Computed values

Compound & Symmetry & Method & Elongation of the equilibrium shape & Flatness of the equilibrium shape & Share of the equilibrium shape on its main form of face [%] & Mean surface energy of the equilibrium shape [J/m²] & Formation energy of a 5 nm particle [eV per atom] & Sphericity of the equilibrium shape \\
\hline
BaIr2Sn2 & P4/nmm & r2SCAN+rVV10 & 1.01 & 1 & 25 & 1.19 & -0.279 & 0.97 \\